DFT results

ordered AgIn0.5Ga0.5Se2 (I-4) (fixed Ag2InGaS4 cell) was studied in r2SCAN meta-GGA, where its mean nearest-neighbor separation equals 2.400 Å and its average Se-site bond length (4 nearest neighbors) equals 2.469 Å.
Within r2SCAN meta-GGA, Mo3Ru (Immm) (fixed Nb3Ru cell) is found to have a mean nearest-neighbor separation of 2.735 Å and an average Mo-site bond length (8 nearest neighbors) of 2.782 Å.
Within r2SCAN+D3(BJ), PtSSe (C2/m) (biaxially strained by +2.4% in the (100) plane, cell otherwise fixed) is found to have a mean nearest-neighbor separation of 2.443 Å, a shortest Se–neighbor distance in the first coordination shell of 2.516 Å and a distance from Se to its farthest first-shell neighbor of 2.530 Å.
Within r2SCAN meta-GGA, SrAg5 (F-43m) (fixed CaAg5 cell) is found to have a mean nearest-neighbor separation of 2.912 Å and an average Sr-site bond length (16 nearest neighbors) of 3.277 Å.